When Cs13Fe2O5 (P2221) is calculated with r2SCAN, the volume is 59.4 Å³/atom.